First-principles data

compound, method, remark, result
amorphous As30Te50Se20, r2SCAN with HSE06's shift, "a learned potential made the glass; this method failed a lab check: Tauc gap, between like materials", calculated Tauc gap energy ET 0.813 eV
"Se-Te-Ge glass (43 at.% Te and 7 at.% Ge, balance Se)", r2SCAN with HSE06's shift, a learned potential made the glass, refractive index n at λ = 1550 nm 3.766
aluminum zinc oxide glass (Al₀.₆₉Zn₀.₃₁O₁.₃₄₅), r2SCAN+rVV10, a learned potential made the glass, density ρ 3.793 g/cm³; tensile modulus 127 GPa; mean cation coordination number 4.39; average bond length 1.856 Å; formation energy per atom (E_form) -2.78 eV per atom
amorphous Ge23Si17Se60, r²SCAN, a learned potential made the glass, static k value 11.9
"SiMgON glass (29.6 at.% Si, 12.7 at.% Mg, 29.4 at.% O and 28.3 at.% N)", r²SCAN, a learned potential made the glass, static k value 8.78
"Se-Te-Ge glass (28 at.% Te and 22 at.% Ge, balance Se)", r²SCAN, a learned potential made the glass, static k value 11.8
amorphous La70Ba20Hf10 oxide, r2SCAN with HSE06's shift, a learned potential made the glass, calculated Tauc gap energy ET 4.70 eV; refractive index n at λ = 633 nm 2.039
silicon yttrium aluminum tantalum oxide glass (Si₀.₄₆Y₀.₂₇Al₀.₁₆₅Ta₀.₁₀₅O₁.₈₃₅), HSE06, a learned potential made the glass, calculated band gap including tail states 5.41 eV